In the lab, O2Ti (rutile, P42/mnm) shows an electron affinity of 4 eV (single crystal, vacuum-reduced n-type, derived using Au work function 4.9 eV, Au Schottky barrier height).
Q: What does BLYP give for the (1 0 0) surface of bronze-phase O<sub>2</sub>Ti (5.8 Å thin film)?
A: The conduction band minimum below the vacuum level is 4.19 eV.

Task: estimate the PBE result for an ultrathin sheet of lead bromide PbBr<sub>2</sub> (space group P-3m1) (2 layers thick).
Answer: conduction band minimum below the vacuum level 4.24 eV

As measured, GaN (P63mc) has an electron affinity of 4.1 eV.
Q: What does PBE0@PBE give for the (110) surface of zinc-blende GaN (space group F-43m) (11.0 Å film)?
A: The conduction band minimum below the vacuum level is 3.34 eV.

Q: What does PBE give for the (1 0 0) surface of AlGa<sub>2</sub>NP<sub>2</sub> (space group Imm2) (3.6 Å thin film)?
A: The conduction band minimum below the vacuum level is 4.15 eV.

In experiments on N4Si3 (amorphous), the electron affinity is 2.1 eV.
Task: estimate the r2SCAN+rVV10 result for the (0001) surface of β-N<sub>4</sub>Si<sub>3</sub> (7.3 Å thin film).
Answer: conduction band minimum below the vacuum level 3.76 eV

Q: What does HSE06 give for the (1 1 1) surface of Si-I (H-capped slab of thickness 6.3 Å)?
A: The conduction band minimum below the vacuum level is 3.21 eV.

Task: estimate the PBE result for the (11-20) surface of CGe<sub>2</sub>Si (space group P3m1) (3.6 Å thin film).
Answer: conduction band minimum below the vacuum level 4.37 eV

Q: What does PBE+D3 give for the (11-20) surface of sodium lithium aluminum sulfide NaLiAl<sub>2</sub>S<sub>4</sub> (space group P3m1) (9.6 Å thin film)?
A: The conduction band minimum below the vacuum level is 3.60 eV.